Simulation summary

DFT-HSE06 predicts that free-standing InSe monolayer with an Al adatom (remark: the same atoms are lower as another defect; such sites, shapes and spins missed their lab check) has a h_Al above the outer atomic plane (q = +1) of 1.87 angstrom, a Bader partial charge on the Al atom, cell charge +1 of 0.79 e, a net spin polarization N_↑ − N_↓ in the -1 charge state of 0.0 μB, a nearest-neighbor Al–Se distance in charge state -1 of 2.60 angstrom, a h_Al above the outer atomic plane (q = -1) of 1.92 angstrom and a Bader partial charge on the Al atom, cell charge -1 of 0.79 e.
DFT-HSE06 gives aluminum adatom on free-standing single-layer 1T-HfSe2 (remark: such sites, shapes and spins missed their lab check) a h_Al above the outer atomic plane (q = +1) of 1.76 angstrom and a Bader partial charge on the Al atom, cell charge +1 of 0.89 e.